Calculated properties

Q: What does r2SCAN+rVV10 give for C₈H₆AgN₃ (P2₁/c)?
A: The m_e* is 1.90 m_0.

Task: estimate the r2SCAN+rVV10 result for RbCsAs₂P (Fmmm).
Answer: m_e* 0.64 m_0

Q: What does r2SCAN meta-GGA give for WMoO6 (R3m)?
A: The m_e* is 1.30 m_0.

Q: What does r2SCAN meta-GGA give for CaPF₇ (P1̄)?
A: The m_e* is 0.67 m_0.

Q: What does r2SCAN meta-GGA give for AuAgO₂ (Pmna)?
A: The m_e* is 0.65 m_0.

Task: estimate the r2SCAN+rVV10 result for MnAg₂SiSe₄ (Pmn2₁).
Answer: m_e* 0.25 m_0

Task: estimate the r2SCAN+rVV10 result for InAgRb₂Cl₆ (R3̄).
Answer: m_e* 0.37 m_0

Q: What does r2SCAN+U give for UGd₃O₇ (P1̄)?
A: The m_e* is 14.00 m_0.

Task: estimate the r2SCAN meta-GGA result for GaCdAsS (R3m).
Answer: m_e* 0.08 m_0

Task: estimate the r2SCAN+U result for TmMoO4 (C2/c).
Answer: m_e* 1.30 m_0

Q: What does r2SCAN meta-GGA give for VCrMgS₄ (Imma)?
A: The m_e* is 1.30 m_0.

Task: estimate the r2SCAN meta-GGA result for Tm₂O₂Se (P3̄m1).
Answer: m_e* 0.61 m_0

Task: estimate the r2SCAN+U result for CoV3(PO4)6 (P1).
Answer: m_e* 10.00 m_0

Task: estimate the r2SCAN meta-GGA result for ErBaCsO₃ (Cmcm).
Answer: m_e* 0.39 m_0

Q: What does r2SCAN+rVV10 give for LuICl2 (C2/m)?
A: The m_e* is 0.88 m_0.

Task: estimate the r2SCAN+rVV10 result for C₈H₆BrNS₂ (P2₁).
Answer: m_e* 7.40 m_0